First-principles data

1. Mg2MnAu3Sb3 in I-4m2: DFT (r2SCAN) volume 22 Å³ per atom
2. Ba14CoHf12TaO42 in P3m1: r²SCAN+rVV10 volume 14 Å³ per atom
3. Zr2Mo2C3 in C2/m, spin-orbit: if heavy: isotropic Eliashberg theory in r²SCAN isotropic Eliashberg Tc 1.9 K
4. Cu2ZnTi2Ta2O12 in P1: r²SCAN+U net magnetic moment μ 0.0 μ_B/atom